Simulation summary

PBEsol ΔSCF on r2SCAN+rVV10 geometries run on surface-hydroxylated m-HfO2(001) (7.6 OH_br/nm²), surface O atom (bonded to H and 2 Hf, and to Mo of the adsorbate; 0.2 Å above the adsorbate-free surface's top heavy atom) beside the adsorbed product of the step O-H* + MoO2Cl2 → O-MoO2Cl* + HCl, coverage = 0.95/nm2 (remark: its lab check passed, but had no case like this; the product may have lower forms) finished: O 1s core-electron binding energy (CEBE) from the adsorbate-free substrate's vacuum level on a scale anchored to one measured line = 537.30 eV, O 1s CLS relative to the substrate component = 1.90 eV
HSE06 ΔSCF on r2SCAN+rVV10 geometries run on low-cristobalite SiO2 (101) facet terminated by single silanols at 4.9/nm², O atom (in C5MoO5; bonded to C; accepting an H bond from O; one of 4 alike) of the adsorbed product of the step Mo(CO)6 → Mo(CO)5* + CO, coverage = 0.61/nm2 (remark: its lab check passed, but had no case like this; the product may have lower forms) finished: O 1s core-electron binding energy (CEBE) from the adsorbate-free substrate's vacuum level on a scale anchored to one measured line = 538.73 eV, O 1s CLS relative to the substrate component = 0.78 eV